DFT results

| Formula | Space group | Case | experiment | Method | Result |
|---|---|---|---|---|---|
| tetragonal Sc$_{2}$NiAl$_{8}$ intermetallic | P4/mmm | - | - | r²SCAN | ρ$_{calc}$ 3.35 g/cm³; energy above the convex hull of competing phases 4 meV atom⁻¹; energy of cohesion 4.27 eV per atom; D(E$_{F}$) 0.28 per eV per atom |
| CrCoB8 | P21212 | - | - | r²SCAN | ρ$_{calc}$ 4.47 g/cm³; energy above the convex hull of competing phases 64 meV atom⁻¹; energy of cohesion 5.90 eV per atom; D(E$_{F}$) 0.20 per eV per atom |
| monoclinic CaMg$_{2}$AsP | P2/c | - | - | r²SCAN | ρ$_{calc}$ 2.89 g/cm³; energy above the convex hull of competing phases 2 meV atom⁻¹; energy of cohesion 3.50 eV per atom |
| cubic BaLa$_{2}$O$_{4}$ (barium lanthanum oxide) | Fd$\bar{3}$m | - | - | r2SCAN+rVV10 | ρ$_{calc}$ 5.57 g/cm³; energy above the convex hull of competing phases 46 meV atom⁻¹; energy of cohesion 6.60 eV per atom |
| monoclinic Ca$_{4}$ScGaAl$_{2}$O$_{10}$ | P2$_{1}$/c | - | - | HSE | ρ$_{calc}$ 3.68 g/cm³; energy above the convex hull of competing phases 21 meV atom⁻¹ |
| orthorhombic Sr$_{3}$GeS | Pnma | - | - | r²SCAN | ρ$_{calc}$ 3.65 g/cm³; energy of cohesion 3.75 eV per atom |
| monoclinic Ga$_{4}$O$_{5}$ (gallium oxide) | C2/m | - | - | r²SCAN | ρ$_{calc}$ 5.55 g/cm³; energy above the convex hull of competing phases 148 meV atom⁻¹; energy of cohesion 4.64 eV per atom; D(E$_{F}$) 0.09 per eV per atom |
| tetragonal Hf$_{3}$TiO$_{8}$ (hafnium titanium oxide) | I$\bar{4}$2m | - | - | r²SCAN | ρ$_{calc}$ 9.04 g/cm³; energy above the convex hull of competing phases 35 meV atom⁻¹; energy of cohesion 7.52 eV per atom |
| trigonal MoSe$_{2}$ (molybdenum selenide) | P31m | - | MoSe2 (P63/mmc): density 6.9 g/cm³, cohesive energy 4.55 eV per atom (heats of formation) | r2SCAN+rVV10 | ρ$_{calc}$ 6.66 g/cm³; energy above the convex hull of competing phases 151 meV atom⁻¹; energy of cohesion 4.39 eV per atom |
| monoclinic NaTi$_{6}$O$_{12}$ (sodium titanium oxide) | C2/m | no spin | - | r²SCAN | ρ$_{calc}$ 3.66 g/cm³; energy of cohesion 6.55 eV per atom; D(E$_{F}$) 0.421 per eV per atom |
| chalcopyrite CdSnP2 | I-42d | - | density 4.85 g/cm³ (chalcopyrite, 298 K, X-ray) | r2SCAN+rVV10 | ρ$_{calc}$ 4.83 g/cm³; energy above the convex hull of competing phases -31 meV atom⁻¹; energy of cohesion 3.13 eV per atom |
| monoclinic Na$_{2}$CdTiSe$_{4}$ (sodium cadmium titanium selenide) | Pc | - | - | r2SCAN+rVV10 | ρ$_{calc}$ 3.74 g/cm³; energy above the convex hull of competing phases 82 meV atom⁻¹; energy of cohesion 3.52 eV per atom |
| C15 ZrW$_{2}$ | - | - | density 14.31 g/cm³ (Cu2Mg type) | r²SCAN | ρ$_{calc}$ 13.72 g/cm³; energy of cohesion 7.34 eV per atom; D(E$_{F}$) 0.388 per eV per atom |
| rhombohedral InAlF$_{6}$ (indium aluminum fluoride) | R$\bar{3}$ | - | - | r2SCAN+rVV10 | ρ$_{calc}$ 4.44 g/cm³; energy above the convex hull of competing phases 3 meV atom⁻¹; energy of cohesion 4.84 eV per atom |
| monoclinic Sr$_{3}$MgSi$_{2}$O$_{8}$ | C2/c | - | - | r²SCAN | ρ$_{calc}$ 4.37 g/cm³; energy above the convex hull of competing phases -7 meV atom⁻¹; energy of cohesion 6.06 eV per atom |
| tetragonal CoGeO$_{4}$ | P$\bar{4}$2$_{1}$m | - | - | r²SCAN | ρ$_{calc}$ 6.06 g/cm³; energy of cohesion 4.76 eV per atom; D(E$_{F}$) 0.064 per eV per atom |
| rhombohedral GaZrTe$_{3}$ (gallium zirconium telluride) | R$\bar{3}$ | - | - | r2SCAN+rVV10 | ρ$_{calc}$ 5.85 g/cm³; energy above the convex hull of competing phases 85 meV atom⁻¹; energy of cohesion 4.00 eV per atom |
| monoclinic Hf$_{2}$Zr$_{2}$N$_{5}$H | C2 | - | - | GGA-PBEsol | ρ$_{calc}$ 8.90 g/cm³; energy above the convex hull of competing phases 28 meV atom⁻¹; D(E$_{F}$) 0.17 per eV per atom |
| Hf2TiTa5Au2 | Pmma | - | - | r²SCAN | ρ$_{calc}$ 15.38 g/cm³; energy above the convex hull of competing phases 64 meV atom⁻¹; energy of cohesion 6.60 eV per atom; D(E$_{F}$) 0.95 per eV per atom |
| monoclinic Cs$_{2}$Se$_{3}$S | P2$_{1}$/c | - | - | r2SCAN+rVV10 | ρ$_{calc}$ 4.05 g/cm³; energy above the convex hull of competing phases 37 meV atom⁻¹; energy of cohesion 2.95 eV per atom |
| orthorhombic LiTiTa$_{3}$N$_{5}$ (lithium titanium tantalum nitride) | Cmcm | - | - | r²SCAN | ρ$_{calc}$ 11.20 g/cm³; energy above the convex hull of competing phases -1 meV atom⁻¹; energy of cohesion 6.92 eV per atom; D(E$_{F}$) 0.04 per eV per atom |
| rhombohedral CrMo$_{7}$S$_{14}$ (chromium molybdenum sulfide) | R3 | - | - | r2SCAN+rVV10 | ρ$_{calc}$ 4.94 g/cm³; energy above the convex hull of competing phases 74 meV atom⁻¹; energy of cohesion 4.93 eV per atom; D(E$_{F}$) 0.27 per eV per atom |
| monoclinic Ag$_{5}$Pd$_{2}$In$_{5}$(SO$_{4}$)$_{12}$ | P2/m | - | - | HSE | ρ$_{calc}$ 4.15 g/cm³ |
| La3Zn3As3N2 | Pmmn | - | - | r2SCAN+rVV10 | ρ$_{calc}$ 6.41 g/cm³; energy above the convex hull of competing phases -35 meV atom⁻¹; energy of cohesion 4.41 eV per atom |